Calculated properties

formula, case, method, remark, "smallest principal static dielectric constant ε_s,min", intermediate principal static dielectric constant, max. principal static k-value
perovskite phase of GdScO₃, "(001) film at +2% biaxial strain, space group P21/m, pseudocubic axes a ≤ b, single domain at 0 K and fixed strain", r²SCAN+rVV10 with PBEsol's Born charges and ε∞, not checked against measurements, 21.2, 27.9, 31.5
12-formula-unit anatase TiO₂ cell containing 2 B_Ti and 1 oxygen vacancy (V_O), "lowest arrangement found, stress-free, space group P1, the ideal anatase cell's axes a ≤ b, single domain at 0 K and fixed strain", DFT-LDA, the same calculation in r2SCAN+rVV10 missed its lab check, 18.9, 31.8, 33.6